{"formula": "scandium lead boride (Sc3PbB)", "sg": "Pm-3m", "case": "geometry optimized at the r²SCAN level", "xc": "r2SCAN with spin–orbit coupling + Boltzmann transport with a constant mean free path", "remark": "the same calculation in r2SCAN missed its lab check; the mean Hall coefficient's sign depends on the scattering that is assumed", "normal Hall coefficient at 295 K (low field, negative for n-type conduction) [×10⁻¹⁰ m³/C]": 4.96}
{"formula": "intermetallic YRh3", "sg": "P6_3/mmc", "case": "geometry optimized at the r²SCAN level", "xc": "PBEsol + Boltzmann transport with a constant mean free path", "remark": "the same calculation in r2SCAN missed its lab check", "weak-field ordinary Hall coefficient at 295 K with the magnetic field along the a axis [×10⁻¹⁰ m³/C]": -1.42, "ordinary Hall coefficient R_0 in the low-field limit (T = 295 K, H ∥ c, negative for electrons) [×10⁻¹⁰ m³/C]": 2.68, "directionally averaged low-field Hall coefficient R_0 at T = 295 K [×10⁻¹⁰ m³/C]": -0.053}
{"formula": "lanthanum cobalt germanide (LaCoGe3)", "sg": "I4mm", "case": "geometry optimized at the r²SCAN level", "xc": "HSE06 + Boltzmann transport with a constant mean free path", "remark": "the same calculation in r2SCAN missed its lab check", "weak-field ordinary Hall coefficient at 295 K with the magnetic field along the a axis [×10⁻¹⁰ m³/C]": 0.246, "ordinary Hall coefficient R_0 in the low-field limit (T = 295 K, H ∥ c, negative for electrons) [×10⁻¹⁰ m³/C]": 0.777, "directionally averaged low-field Hall coefficient R_0 at T = 295 K [×10⁻¹⁰ m³/C]": 0.423}
{"formula": "intermetallic HfNi3", "sg": "P6_3/mmc", "case": "geometry optimized at the r²SCAN level", "xc": "LAK + Boltzmann transport with a constant mean free path", "remark": "the same calculation in r2SCAN missed its lab check; the mean Hall coefficient's sign depends on the scattering that is assumed; so anisotropic that a polycrystal's value can lie far from the mean", "weak-field ordinary Hall coefficient at 295 K with the magnetic field along the a axis [×10⁻¹⁰ m³/C]": -10.0, "ordinary Hall coefficient R_0 in the low-field limit (T = 295 K, H ∥ c, negative for electrons) [×10⁻¹⁰ m³/C]": 12.8, "directionally averaged low-field Hall coefficient R_0 at T = 295 K [×10⁻¹⁰ m³/C]": -2.40}
{"formula": "cubic zirconium trialuminide", "case": "geometry optimized at the r²SCAN level", "xc": "r2SCAN + Boltzmann transport with a constant mean free path", "remark": "this method missed its lab check", "normal Hall coefficient at 295 K (low field, negative for n-type conduction) [×10⁻¹⁰ m³/C]": -2.42}
{"formula": "intermetallic SrTl2", "sg": "P6_3/mmc", "case": "geometry optimized at the r²SCAN level", "xc": "PBEsol + Boltzmann transport with a constant relaxation time", "remark": "the same calculation in r2SCAN missed its lab check on Hall coefficients for a constant mean free path", "weak-field ordinary Hall coefficient at 295 K with the magnetic field along the a axis [×10⁻¹⁰ m³/C]": -23.9, "ordinary Hall coefficient R_0 in the low-field limit (T = 295 K, H ∥ c, negative for electrons) [×10⁻¹⁰ m³/C]": -18.0, "directionally averaged low-field Hall coefficient R_0 at T = 295 K [×10⁻¹⁰ m³/C]": -21.9}
{"formula": "palladium(II) selenide (PdSe)", "sg": "P4_2/m", "case": "geometry optimized at the r²SCAN level", "xc": "LAK + Boltzmann transport with a constant relaxation time", "remark": "the same calculation in r2SCAN missed its lab check on Hall coefficients for a constant mean free path; its Fermi surface is small, so slight doping could change this greatly; it has a gap, or nearly one, in some functional, so may be no metal", "weak-field ordinary Hall coefficient at 295 K with the magnetic field along the a axis [×10⁻¹⁰ m³/C]": -1820, "ordinary Hall coefficient R_0 in the low-field limit (T = 295 K, H ∥ c, negative for electrons) [×10⁻¹⁰ m³/C]": -2000, "directionally averaged low-field Hall coefficient R_0 at T = 295 K [×10⁻¹⁰ m³/C]": -1880}
{"formula": "YB12", "sg": "Fm-3m", "case": "r2SCAN structure", "xc": "LAK + Boltzmann transport with a constant relaxation time", "remark": "the same calculation in r2SCAN missed its lab check on Hall coefficients for a constant mean free path", "normal Hall coefficient at 295 K (low field, negative for n-type conduction) [×10⁻¹⁰ m³/C]": -4.53}
{"formula": "ZrCuGe", "sg": "Pnma", "case": "r2SCAN structure, axes b < a < c", "xc": "LAK + Boltzmann transport with a constant mean free path", "remark": "the same calculation in r2SCAN missed its lab check", "weak-field ordinary Hall coefficient at 295 K with the magnetic field along the a axis [×10⁻¹⁰ m³/C]": 3.48, "ordinary Hall coefficient for B ∥ b and ω_cτ ≪ 1 at 295 K (R_H < 0 for electrons) [×10⁻¹⁰ m³/C]": 3.69, "ordinary Hall coefficient R_0 in the low-field limit (T = 295 K, H ∥ c, negative for electrons) [×10⁻¹⁰ m³/C]": 0.897, "directionally averaged low-field Hall coefficient R_0 at T = 295 K [×10⁻¹⁰ m³/C]": 2.69}
{"formula": "epsilon1-Cu3Ge", "sg": "Pmmn", "case": "r2SCAN structure, axes a < c < b", "xc": "r2SCAN + Boltzmann transport with a constant relaxation time", "remark": "this method missed its lab check on Hall coefficients for a constant mean free path", "weak-field ordinary Hall coefficient at 295 K with the magnetic field along the a axis [×10⁻¹⁰ m³/C]": 1.33, "ordinary Hall coefficient for B ∥ b and ω_cτ ≪ 1 at 295 K (R_H < 0 for electrons) [×10⁻¹⁰ m³/C]": 0.510, "ordinary Hall coefficient R_0 in the low-field limit (T = 295 K, H ∥ c, negative for electrons) [×10⁻¹⁰ m³/C]": 1.06, "directionally averaged low-field Hall coefficient R_0 at T = 295 K [×10⁻¹⁰ m³/C]": 0.966}
{"formula": "Heusler LiAg2In", "sg": "Fm-3m", "case": "geometry optimized at the r²SCAN level", "xc": "r2SCAN + Boltzmann transport with a constant mean free path", "remark": "this method missed its lab check", "normal Hall coefficient at 295 K (low field, negative for n-type conduction) [×10⁻¹⁰ m³/C]": 0.642}
{"formula": "intermetallic Sr4Bi3", "sg": "I-43d", "case": "geometry optimized at the r²SCAN level", "xc": "LAK + Boltzmann transport with a constant mean free path", "remark": "the same calculation in r2SCAN missed its lab check; without dispersion, so weakly bound layers or chains may lie too far apart", "normal Hall coefficient at 295 K (low field, negative for n-type conduction) [×10⁻¹⁰ m³/C]": 16.2}
{"formula": "B2 ScAg", "sg": "Pm-3m", "case": "r2SCAN structure", "xc": "LAK + Boltzmann transport with a constant relaxation time", "remark": "the same calculation in r2SCAN missed its lab check on Hall coefficients for a constant mean free path", "normal Hall coefficient at 295 K (low field, negative for n-type conduction) [×10⁻¹⁰ m³/C]": 0.454}
{"formula": "BaIrGe3", "sg": "I4mm", "case": "r2SCAN structure", "xc": "PBEsol + Boltzmann transport with a constant relaxation time", "remark": "the same calculation in r2SCAN missed its lab check on Hall coefficients for a constant mean free path; the mean Hall coefficient's sign depends on the scattering that is assumed", "weak-field ordinary Hall coefficient at 295 K with the magnetic field along the a axis [×10⁻¹⁰ m³/C]": 1.88, "ordinary Hall coefficient R_0 in the low-field limit (T = 295 K, H ∥ c, negative for electrons) [×10⁻¹⁰ m³/C]": 5.89, "directionally averaged low-field Hall coefficient R_0 at T = 295 K [×10⁻¹⁰ m³/C]": 3.21}
{"formula": "body-centered tetragonal indium", "case": "geometry optimized at the r²SCAN level", "xc": "r2SCAN with spin–orbit coupling + Boltzmann transport with a constant mean free path", "remark": "the same calculation in r2SCAN missed its lab check; the mean Hall coefficient's sign depends on the scattering that is assumed", "weak-field ordinary Hall coefficient at 295 K with the magnetic field along the a axis [×10⁻¹⁰ m³/C]": -0.273, "ordinary Hall coefficient R_0 in the low-field limit (T = 295 K, H ∥ c, negative for electrons) [×10⁻¹⁰ m³/C]": 0.973, "directionally averaged low-field Hall coefficient R_0 at T = 295 K [×10⁻¹⁰ m³/C]": 0.142}
{"formula": "zirconium aluminum carbide (Zr3Al3C5)", "sg": "P6_3/mmc", "case": "geometry optimized at the r²SCAN level", "xc": "HSE06 + Boltzmann transport with a constant relaxation time", "remark": "the same calculation in r2SCAN missed its lab check on Hall coefficients for a constant mean free path; so anisotropic that a polycrystal's value can lie far from the mean; numerically unsure, as it hardly conducts in one direction", "weak-field ordinary Hall coefficient at 295 K with the magnetic field along the a axis [×10⁻¹⁰ m³/C]": -6.34, "ordinary Hall coefficient R_0 in the low-field limit (T = 295 K, H ∥ c, negative for electrons) [×10⁻¹⁰ m³/C]": -5.26, "directionally averaged low-field Hall coefficient R_0 at T = 295 K [×10⁻¹⁰ m³/C]": -5.98}
{"formula": "TaTe4", "sg": "P4/mcc", "case": "r2SCAN structure", "xc": "LAK + Boltzmann transport with a constant mean free path", "remark": "the same calculation in r2SCAN missed its lab check; without dispersion, so weakly bound layers or chains may lie too far apart; so anisotropic that a polycrystal's value can lie far from the mean", "weak-field ordinary Hall coefficient at 295 K with the magnetic field along the a axis [×10⁻¹⁰ m³/C]": -6.36, "ordinary Hall coefficient R_0 in the low-field limit (T = 295 K, H ∥ c, negative for electrons) [×10⁻¹⁰ m³/C]": -26.7, "directionally averaged low-field Hall coefficient R_0 at T = 295 K [×10⁻¹⁰ m³/C]": -13.1}
{"formula": "lutetium iridium germanide (Lu3Ir2Ge3)", "sg": "Cmcm", "case": "r2SCAN-relaxed structure, a < b < c", "xc": "LAK + Boltzmann transport with a constant relaxation time", "remark": "the same calculation in r2SCAN missed its lab check on Hall coefficients for a constant mean free path; the mean Hall coefficient's sign depends on the scattering that is assumed; so anisotropic that a polycrystal's value can lie far from the mean", "weak-field ordinary Hall coefficient at 295 K with the magnetic field along the a axis [×10⁻¹⁰ m³/C]": -3.51, "ordinary Hall coefficient for B ∥ b and ω_cτ ≪ 1 at 295 K (R_H < 0 for electrons) [×10⁻¹⁰ m³/C]": 3.24, "ordinary Hall coefficient R_0 in the low-field limit (T = 295 K, H ∥ c, negative for electrons) [×10⁻¹⁰ m³/C]": 6.78, "directionally averaged low-field Hall coefficient R_0 at T = 295 K [×10⁻¹⁰ m³/C]": 2.17}
{"formula": "palladium arsenide (Pd3As)", "sg": "I-4", "case": "geometry optimized at the r²SCAN level", "xc": "r2SCAN + Boltzmann transport with a constant mean free path", "remark": "this method missed its lab check; the mean Hall coefficient's sign depends on the scattering that is assumed; the bands' parts of the mean Hall coefficient nearly cancel, so unequal scattering could change even its sign; so anisotropic that a polycrystal's value can lie far from the mean", "weak-field ordinary Hall coefficient at 295 K with the magnetic field along the a axis [×10⁻¹⁰ m³/C]": 0.302, "ordinary Hall coefficient R_0 in the low-field limit (T = 295 K, H ∥ c, negative for electrons) [×10⁻¹⁰ m³/C]": -5.83, "directionally averaged low-field Hall coefficient R_0 at T = 295 K [×10⁻¹⁰ m³/C]": -1.74}
{"formula": "lithium lanthanum germanide (LiLaGe2)", "sg": "Pnma", "case": "relaxed using the r2SCAN functional, b the shortest axis and c the longest", "xc": "HSE06 + Boltzmann transport with a constant relaxation time", "remark": "the same calculation in r2SCAN missed its lab check on Hall coefficients for a constant mean free path; so anisotropic that a polycrystal's value can lie far from the mean", "weak-field ordinary Hall coefficient at 295 K with the magnetic field along the a axis [×10⁻¹⁰ m³/C]": -12.3, "ordinary Hall coefficient for B ∥ b and ω_cτ ≪ 1 at 295 K (R_H < 0 for electrons) [×10⁻¹⁰ m³/C]": -9.59, "ordinary Hall coefficient R_0 in the low-field limit (T = 295 K, H ∥ c, negative for electrons) [×10⁻¹⁰ m³/C]": 4.19, "directionally averaged low-field Hall coefficient R_0 at T = 295 K [×10⁻¹⁰ m³/C]": -5.90}
{"formula": "TiB", "sg": "Pnma", "case": "r2SCAN structure, axes b < c < a", "xc": "HSE06 + Boltzmann transport with a constant mean free path", "remark": "the same calculation in r2SCAN missed its lab check; so anisotropic that a polycrystal's value can lie far from the mean", "weak-field ordinary Hall coefficient at 295 K with the magnetic field along the a axis [×10⁻¹⁰ m³/C]": 0.197, "ordinary Hall coefficient for B ∥ b and ω_cτ ≪ 1 at 295 K (R_H < 0 for electrons) [×10⁻¹⁰ m³/C]": 1.76, "ordinary Hall coefficient R_0 in the low-field limit (T = 295 K, H ∥ c, negative for electrons) [×10⁻¹⁰ m³/C]": 0.379, "directionally averaged low-field Hall coefficient R_0 at T = 295 K [×10⁻¹⁰ m³/C]": 0.779}
{"formula": "ruthenium aluminum boride (Ru3Al2B2)", "sg": "Cmmm", "case": "crystal structure from r2SCAN, cell edges c, a, b in order of increasing length", "xc": "r2SCAN with spin–orbit coupling + Boltzmann transport with a constant mean free path", "remark": "the same calculation in r2SCAN missed its lab check", "weak-field ordinary Hall coefficient at 295 K with the magnetic field along the a axis [×10⁻¹⁰ m³/C]": 0.377, "ordinary Hall coefficient for B ∥ b and ω_cτ ≪ 1 at 295 K (R_H < 0 for electrons) [×10⁻¹⁰ m³/C]": 0.937, "ordinary Hall coefficient R_0 in the low-field limit (T = 295 K, H ∥ c, negative for electrons) [×10⁻¹⁰ m³/C]": 0.072, "directionally averaged low-field Hall coefficient R_0 at T = 295 K [×10⁻¹⁰ m³/C]": 0.462}
{"formula": "tantalum boride (Ta5B6)", "sg": "Cmmm", "case": "r²SCAN geometry, a < c < b setting", "xc": "r2SCAN with spin–orbit coupling + Boltzmann transport with a constant relaxation time", "remark": "the same calculation in r2SCAN missed its lab check on Hall coefficients for a constant mean free path", "weak-field ordinary Hall coefficient at 295 K with the magnetic field along the a axis [×10⁻¹⁰ m³/C]": -6.87, "ordinary Hall coefficient for B ∥ b and ω_cτ ≪ 1 at 295 K (R_H < 0 for electrons) [×10⁻¹⁰ m³/C]": -2.51, "ordinary Hall coefficient R_0 in the low-field limit (T = 295 K, H ∥ c, negative for electrons) [×10⁻¹⁰ m³/C]": -1.47, "directionally averaged low-field Hall coefficient R_0 at T = 295 K [×10⁻¹⁰ m³/C]": -3.62}
{"formula": "D03 LaMg3", "case": "geometry optimized at the r²SCAN level", "xc": "LAK + Boltzmann transport with a constant mean free path", "remark": "the same calculation in r2SCAN missed its lab check", "normal Hall coefficient at 295 K (low field, negative for n-type conduction) [×10⁻¹⁰ m³/C]": -2.09}
{"formula": "molybdenum arsenide (Mo2As3)", "sg": "C2/m", "case": "r2SCAN-relaxed structure, b < c < a", "xc": "HSE06 + Boltzmann transport with a constant mean free path", "remark": "the same calculation in r2SCAN missed its lab check; a component's sign depends on the scattering that is assumed; so anisotropic that a polycrystal's value can lie far from the mean", "directionally averaged low-field Hall coefficient R_0 at T = 295 K [×10⁻¹⁰ m³/C]": 8.85}
{"formula": "orthorhombic platinum monogermanide", "case": "short axis b, intermediate axis a, long axis c", "xc": "r2SCAN + Boltzmann transport with electron-phonon scattering", "remark": "this method missed its lab check on Hall coefficients for a constant mean free path", "weak-field ordinary Hall coefficient at 295 K with the magnetic field along the a axis [×10⁻¹⁰ m³/C]": 0.803, "ordinary Hall coefficient for B ∥ b and ω_cτ ≪ 1 at 295 K (R_H < 0 for electrons) [×10⁻¹⁰ m³/C]": -2.40, "ordinary Hall coefficient R_0 in the low-field limit (T = 295 K, H ∥ c, negative for electrons) [×10⁻¹⁰ m³/C]": 3.09, "directionally averaged low-field Hall coefficient R_0 at T = 295 K [×10⁻¹⁰ m³/C]": 0.497, "295 K Hall mobility calculated from directional means (phonon scattering only) [cm²/Vs]": 2.2}
{"formula": "MoPt2-type WPt2", "case": "r2SCAN-relaxed structure, a < b < c", "xc": "r2SCAN with spin–orbit coupling + Boltzmann transport with a constant relaxation time", "remark": "the same calculation in r2SCAN missed its lab check on Hall coefficients for a constant mean free path; so anisotropic that a polycrystal's value can lie far from the mean", "weak-field ordinary Hall coefficient at 295 K with the magnetic field along the a axis [×10⁻¹⁰ m³/C]": 4.89, "ordinary Hall coefficient for B ∥ b and ω_cτ ≪ 1 at 295 K (R_H < 0 for electrons) [×10⁻¹⁰ m³/C]": 0.888, "ordinary Hall coefficient R_0 in the low-field limit (T = 295 K, H ∥ c, negative for electrons) [×10⁻¹⁰ m³/C]": 1.55, "directionally averaged low-field Hall coefficient R_0 at T = 295 K [×10⁻¹⁰ m³/C]": 2.44}
{"formula": "lithium rhodium boride (Li2Rh3B2)", "sg": "Pbam", "case": "crystal structure from r2SCAN, cell edges c, a, b in order of increasing length", "xc": "LAK + Boltzmann transport with a constant relaxation time", "remark": "the same calculation in r2SCAN missed its lab check on Hall coefficients for a constant mean free path; the mean Hall coefficient's sign depends on the scattering that is assumed", "weak-field ordinary Hall coefficient at 295 K with the magnetic field along the a axis [×10⁻¹⁰ m³/C]": 6.05, "ordinary Hall coefficient for B ∥ b and ω_cτ ≪ 1 at 295 K (R_H < 0 for electrons) [×10⁻¹⁰ m³/C]": 4.10, "ordinary Hall coefficient R_0 in the low-field limit (T = 295 K, H ∥ c, negative for electrons) [×10⁻¹⁰ m³/C]": -10.3, "directionally averaged low-field Hall coefficient R_0 at T = 295 K [×10⁻¹⁰ m³/C]": -0.038}
{"formula": "tungsten nickel phosphide (WNiP)", "sg": "P-62m", "case": "geometry optimized at the r²SCAN level", "xc": "r2SCAN with spin–orbit coupling + Boltzmann transport with a constant relaxation time", "remark": "the same calculation in r2SCAN missed its lab check on Hall coefficients for a constant mean free path", "weak-field ordinary Hall coefficient at 295 K with the magnetic field along the a axis [×10⁻¹⁰ m³/C]": -10.4, "ordinary Hall coefficient R_0 in the low-field limit (T = 295 K, H ∥ c, negative for electrons) [×10⁻¹⁰ m³/C]": -11.8, "directionally averaged low-field Hall coefficient R_0 at T = 295 K [×10⁻¹⁰ m³/C]": -10.9}
{"formula": "intermetallic MgIn3", "sg": "Pm-3m", "case": "geometry optimized at the r²SCAN level", "xc": "PBEsol + Boltzmann transport with a constant relaxation time", "remark": "the same calculation in r2SCAN missed its lab check on Hall coefficients for a constant mean free path; the mean Hall coefficient's sign depends on the scattering that is assumed", "normal Hall coefficient at 295 K (low field, negative for n-type conduction) [×10⁻¹⁰ m³/C]": -0.132}
{"formula": "ScIr3B", "sg": "Pm-3m", "case": "r2SCAN structure", "xc": "HSE06 + Boltzmann transport with a constant mean free path", "remark": "the same calculation in r2SCAN missed its lab check", "normal Hall coefficient at 295 K (low field, negative for n-type conduction) [×10⁻¹⁰ m³/C]": -0.136}
{"formula": "intermetallic LiAg2Al", "sg": "Fm-3m", "case": "geometry optimized at the r²SCAN level", "xc": "LAK + Boltzmann transport with a constant relaxation time", "remark": "the same calculation in r2SCAN missed its lab check on Hall coefficients for a constant mean free path", "normal Hall coefficient at 295 K (low field, negative for n-type conduction) [×10⁻¹⁰ m³/C]": 0.452}